Calculated properties

Task: estimate the r2SCAN result for Cs1 Mo2 O6 (Cmmm, #65).
Answer: formation energy from the elements -2.17 eV/atom

Task: estimate the r2SCAN result for Nd12ScMg45 (R3m).
Answer: volume 25.9 Å³/atom

Task: estimate the the study of a defect in HSE06 (on r2SCAN's structures) result for tungsten incorporated on the tantalum sublattice in Ac1 O4 Ta1 (I4_1/a, #88).
Answer: dopant donor level below the CBM (HSE06) 2.20 eV, HSE06 acceptor ionisation energy of the defect, measured from the top of the valence band 5.47 eV and HSE06-calculated depth ΔE of the deepest defect level from the closer of Ec and Ev 2.20 eV

Q: What does r2SCAN+rVV10 give for Hf2SbSe6 (P-31m)?
A: The volume is 26.1 Å³/atom.

Q: What does r2SCAN give for Ca2 Ir1 Mg1 O6 (P2_1/c, #14)?
A: The formation energy from the elements is -2.33 eV/atom.

Task: estimate the r2SCAN result for SnSi9 (C2/m).
Answer: bulk modulus B 89 GPa

Task: estimate the r2SCAN result for As2 In1 W13 (P4/mmm, #123).
Answer: magnetic moment per atom 0.00 μ_B/atom

Task: estimate the r2SCAN+rVV10 result for Gd1 Ge6 In11 Se1 Te35 (P1, #1) (remark: the magnetic order is undecided).
Answer: maximum atomic magnetic moment μ_max 6.98 μ_B, saturation magnetization 0.04 T and energy of the lowest non-ferromagnetic order relative to the ferromagnetic state 0.0 meV per magnetic atom

Q: What does band alignment (HSE06, as a correction to r2SCAN+rVV10) give for Cl4 Dy6 H8 O3(0001) (P3m1, #156) (against: GaAs) (remark: from the mean of two unlike faces; 4f levels left out)?
A: The ΔEc relative to GaAs (HSE06, most stable surface) is -0.21 eV, the HSE06 valence band offset (hole barrier) from GaAs at the most stable surface is 0.74 eV and the lower of the HSE06 electron and hole injection barriers from GaAs is -0.21 eV.

Q: What does r2SCAN give for Ga2 Ni3 Zr1 (P6_3/mmc, #194)?
A: The formation energy from the elements is -0.54 eV/atom.

Task: estimate the r2SCAN result for Hf1 O6 Sn2(0 0 1) (Pmma, #51).
Answer: surface formation energy 1.32 J m-2

Task: estimate the r2SCAN result for Hf10Ga3C6 (Pm).
Answer: mass per unit volume 11.34 g cm⁻³, formation energy ΔEcp relative to the most competing phases 107 meV atom⁻¹, cohesive energy per atom 7.02 eV/atom and electronic density of states at the Fermi level N(EF) 0.31 per eV per atom